Crystal	System	Theory	Remark	Result
amorphous mixed oxide of indium, gallium and zinc in the atomic proportions 1:2:1	Ga atom (neighbours O at 1.84, 1.86, 1.94, 2.11 and 2.17 Å; nearest metal Ga at 2.87 Å; 3.05 Å from the defect) at an O vacancy (charge +2; the missing O was bonded to 1 In and 2 Ga; nearest metals In at 2.4 Å, Ga at 2.4 Å, Zn at 2.7 Å, Zn at 2.8 Å and Zn at 3.0 Å)	LAK ΔSCF on r²SCAN geometries	not checked against measurements; a learned potential made the glass; without the cell's charged background, about 0.2 eV higher per unit of positive charge	core-level Ga 2p binding-energy shift (relative to its element's mean in the defect-free film) 0.09 eV
three-step thermal ALD of ZrAl$_3$ (ZrBr$_4$ pulse, then Al(CH$_3$)$_3$ pulse, then H$_2$ pulse) on Al-terminated D023-ZrAl$_3$(110)	doses: 10 Pa for 2 s then 100 Pa for 10 s then 100 Pa for 10 s, with 5 s purges	a mean-field microkinetic model on rev-vdW-DF2 (worse than guessing on published processes)	this model missed its lab check; saturation is unsure, as dense layers rebuild the surface; growth, with solid C favoured; the amount may depend on the film's assumed reach; the co-reactant alone keeps depositing its own metal	net Al growth per cycle (400 °C) 7.6 atoms/nm²; net Zr growth per cycle (400 °C) 2.5 atoms/nm²
bare rutile TiO2(110)	ordered monolayer of the phosphonic acid C2H7O3P (R-PO(OH)2 → RPO3H* + H*, R = ethyl, H* on a surface anion), 5.23 molecules per nm², 2 per cell	rev-vdW-DF2	not checked against measurements; sensitive to the slab's thickness; not every molecule is bonded to the surface; a proton has passed between the heads, so the equation gives their average form	reaction energy per molecule (from the uncoated surface and the gas, negative if favourable) -1.97 eV; reaction energy per area (from the uncoated surface and the gas, negative if favourable) -10.3 eV/nm²
amorphous In-Ga-O with In:Ga = 1:5	Ga atom (neighbours O at 1.81, 1.83, 1.88 and 2.07 Å; nearest metal Ga at 2.84 Å; 2.88 Å from the defect) at an O vacancy (charge +2; the missing O was bonded to 1 In and 2 Ga; nearest metals In at 2.3 Å, Ga at 2.5 Å, Ga at 2.9 Å, Ga at 3.1 Å and Ga at 3.3 Å)	LAK on r²SCAN geometries	such values missed their lab check; a learned potential made the glass; includes a lasting rearrangement of the glass	quadrupole coupling C_Q of ⁷¹Ga 35.2 MHz; field-gradient asymmetry η 0.64